compound & symmetry & system & theory & remark & result \\
\hline
C-type praseodymium(III) oxide & - & - & r²SCAN & 4f moments left out & magnetic moment 0.00 Bohr magnetons per atom \\
LuAg2Cd intermetallic & Fm-3m & - & r²SCAN & - & volumetric mass density 10.43 g/cm³; ΔE vs. competing phases -3 meV/atom; energy of cohesion 3.04 eV per atom; total DOS at the Fermi energy 0.52 per eV per atom \\
Y7CdZr8N16 & P-1 & - & r²SCAN & - & ΔHf -1.84 eV per atom \\
calcium hexafluorosilicate (CaSiF6) & Fm-3m & sodium interstitial defect & r²SCAN & may include the filling of a band & Na binding energy (one added atom) -1.64 eV; insertion voltage for a single Na atom -1.64 V \\
Sc4SeS5 & C2/m & - & r²SCAN & - & magnetic moment 0.00 Bohr magnetons per atom \\
SnBe2GeAs4 & I-4 & substitutional chromium impurity at the tin site & r2SCAN, against HSE06's band edges & - & EA − EV 0.60 eV; depth ΔE of the deepest defect level from the closer of Ec and Ev 0.60 eV \\
Zn5Te4Se & P3m1 & substitutional lithium impurity at the zinc site & a hydrogen-like model (on r2SCAN+rVV10's band mass) & a hydrogen-like estimate & EA − EV 0.10 eV; depth ΔE of the deepest defect level from the closer of Ec and Ev 0.10 eV \\
K4(CO3)2·3H2O & C2/c & - & HSE06 & - & calculated band gap Eg 6.06 eV \\